compound & symmetry & case & functional & result \\
\hline
intermetallic Sc$_4$Hf$_2$TlIn & P4/mmm, no. 123 & -0.75% biaxial strain parallel to (001) & HSE06 & density of states within about 0.4 eV of the Fermi energy 0.770 states/eV per atom; strain energy 0.664 meV per atom; average in-plane stress (σ$_{xx}$ + σ$_{yy}$)/2 (tensile > 0) -0.595 GPa \\
ReMo4S6Te4 & No. 160 & at 1 gigapascals & rev-vdW-DF2 & density of states within about 0.4 eV of the Fermi energy 0.284 states/eV per atom \\
In$_3$Al$_2$GaN$_5$As & Cm, no. 8 & -1.5% uniaxial deformation along [010], cell otherwise fixed & r²SCAN & density of states within about 0.4 eV of the Fermi energy 0.079 states/eV per atom; strain energy 2.467 meV per atom; uniaxial stress (tension positive) -3.381 GPa \\
Sn$_2$CdS$_3$ (tin cadmium sulfide) & I4/mmm, no. 139 & I4/mmm ordered phase & rVV10 & density of states within about 0.4 eV of the Fermi energy 0.082 states/eV per atom \\
URh2Ge2 & I4/mmm, no. 139 & - & PBEsol & density of states within about 0.4 eV of the Fermi energy 1.598 states/eV per atom; maximum spin magnetic moment on a single atom 1.949 Bohr magnetons \\
TaW3Se8 & P-6m2 & +0.8% biaxial strain in the (0001) plane & GFN1-xTB (tight binding) & density of states within about 0.4 eV of the Fermi energy 0.310 states/eV per atom; strain energy 1.279 meV per atom; average in-plane stress (σ$_{xx}$ + σ$_{yy}$)/2 (tensile > 0) 1.459 GPa \\
LaPdZn & Pnma & +2% uniaxial strain along [001] & r²SCAN & density of states within about 0.4 eV of the Fermi energy 0.611 states/eV per atom; strain energy 0.571 meV per atom; uniaxial stress (tension positive) 0.573 GPa \\
TaRe$_3$S$_4$Te$_4$ & Pm, no. 6 & - & rev-vdW-DF2 & density of states within about 0.4 eV of the Fermi energy 0.242 states/eV per atom \\
CuCr$_5$Se$_8$ (copper chromium selenide) & F-43m, no. 216 & -2.4% biaxial strain parallel to (001) & r2SCAN-L & density of states within about 0.4 eV of the Fermi energy 0.274 states/eV per atom; near-E$_F$ spin polarization 92.64 %; maximum spin magnetic moment on a single atom 3.416 Bohr magnetons \\
gallium(III) arsenide & Cmcm, no. 63 & lattice parameters set to InAs values & WC & density of states within about 0.4 eV of the Fermi energy 0.437 states/eV per atom \\
HfZr$_2$N$_3$ (hafnium zirconium nitride) & P2$_1$/m, no. 11 & - & HSEsol & density of states within about 0.4 eV of the Fermi energy 0.255 states/eV per atom \\
La$_2$NiAlO$_6$ (lanthanum nickel aluminum oxide) & R-3, no. 148 & NSP calculation & PBEsol & density of states within about 0.4 eV of the Fermi energy 0.351 states/eV per atom; energy with respect to the ferromagnetically initialized state 86.46 meV per Ni atom \\
intermetallic Ti$_4$ZnRh & P4/nmm, no. 129 & - & vdW-DF-cx & density of states within about 0.4 eV of the Fermi energy 0.745 states/eV per atom \\
Al$_8$SiCN$_4$S$_2$ & Amm2, no. 38 & -1.5% [100] uniaxial strain & BLYP & density of states within about 0.4 eV of the Fermi energy 0.124 states/eV per atom \\
BaLuP2O8 & P-3m1 & +2% biaxial strain in the (0001) plane & PBEsol & density of states within about 0.4 eV of the Fermi energy 0.792 states/eV per atom; strain energy 5.684 meV per atom; average in-plane stress (σ$_{xx}$ + σ$_{yy}$)/2 (tensile > 0) 2.872 GPa \\
ordered HfS$_{0.2}$SeTe$_{0.8}$ & P3m1, no. 156 & - & TM & density of states within about 0.4 eV of the Fermi energy 0.233 states/eV per atom \\
Ti5Co6Cu & Immm & - & BEEF-vdW & density of states within about 0.4 eV of the Fermi energy 0.940 states/eV per atom \\
In$_2$Al$_4$P$_3$Bi$_3$ & P3m1, no. 156 & - & PBEsol & density of states within about 0.4 eV of the Fermi energy 0.173 states/eV per atom \\
Nb2Sn3SSe9 & P3m1 & +4.5% biaxial strain in the (0001) plane & rev-vdW-DF2 & density of states within about 0.4 eV of the Fermi energy 0.397 states/eV per atom; strain energy 36.27 meV per atom; average in-plane stress (σ$_{xx}$ + σ$_{yy}$)/2 (tensile > 0) 5.009 GPa \\
CuGeP2 & Fdd2 & - & BEEF-vdW & density of states within about 0.4 eV of the Fermi energy 0.455 states/eV per atom \\
SnSi6C3Ge4 & Cm & - & MS-B86bl & density of states within about 0.4 eV of the Fermi energy 0.175 states/eV per atom \\
tantalum ditelluride & Pa-3, no. 205 & - & r2SCAN+rVV10 & density of states within about 0.4 eV of the Fermi energy 1.144 states/eV per atom; relative total energy (P63/mmc phase taken as zero) 398.4 meV per atom \\
WVS3Se & No. 156 & at 2 gigapascals & HSE06+D3(BJ) & density of states within about 0.4 eV of the Fermi energy 0.070 states/eV per atom; near-E$_F$ spin polarization 20.41 %; maximum spin magnetic moment on a single atom 1.112 Bohr magnetons \\
Mn4P3 & C2/m & at 6 GPa & r²SCAN & density of states within about 0.4 eV of the Fermi energy 0.472 states/eV per atom; near-E$_F$ spin polarization -19.26 %; maximum spin magnetic moment on a single atom 3.082 Bohr magnetons \\
intermetallic TaRuCu$_3$Pt & Cm, no. 8 & Cm atomic arrangement with 33% mixed pairs & BLYP & density of states within about 0.4 eV of the Fermi energy 0.630 states/eV per atom \\
Ti3Nb3CN5 & P3m1 & - & AM05 & density of states within about 0.4 eV of the Fermi energy 0.448 states/eV per atom \\
intermetallic Sc$_3$Ni$_2$Cu & P-3m1, no. 164 & - & PBEsol & density of states within about 0.4 eV of the Fermi energy 0.714 states/eV per atom \\
Pb$_2$Sn$_3$HgTe$_6$ (lead tin mercury telluride) & C2/m, no. 12 & -0.8% [010] uniaxial strain & PBEsol & density of states within about 0.4 eV of the Fermi energy 0.312 states/eV per atom; uniaxial stress (tension positive) -0.391 GPa \\
CaSn$_2$Cd$_3$O$_6$ (calcium tin cadmium oxide) & P4mm, no. 99 & lattice parameters set to CaSn$_2$Zn$_3$O$_6$ values & r²SCAN & density of states within about 0.4 eV of the Fermi energy 0.266 states/eV per atom \\
ordered Zr$_{0.2}$Ti$_{0.8}$Se$_2$ & P-3m1, no. 164 & under 1 GPa & OFR2 & density of states within about 0.4 eV of the Fermi energy 0.331 states/eV per atom \\
intermetallic FeGaIn & Pmmm, no. 47 & ferromagnetic (100) planes stacked antiferromagnetically & PBEsol & density of states within about 0.4 eV of the Fermi energy 0.794 states/eV per atom; maximum spin magnetic moment on a single atom 0.000 Bohr magnetons; relative energy vs. the run started from ferromagnetic order -0.03 meV per Fe atom \\
Ga$_2$Al$_4$N$_3$As$_3$ & Cm, no. 8 & -1% [010] uniaxial strain & r²SCAN & density of states within about 0.4 eV of the Fermi energy 0.075 states/eV per atom; strain energy 0.659 meV per atom; uniaxial stress (tension positive) -1.385 GPa \\